Computed values

According to hybrid DFT (HSE06), a neutral titanium vacancy (site 1 of 2) in Al4Ti3C6 [No. 166] (relative to the pure elements, supercell of 52 atoms) (remark: doubtful: it includes the strain energy of another functional's geometry) has a formation energy E_f of 9.9 eV. At the optB88-vdW level, Hf substituting for Al in ScAlO3 perovskite [Pnma] (1 in 8) shows a net spin magnetization integrated over the cell of 1 μ_B.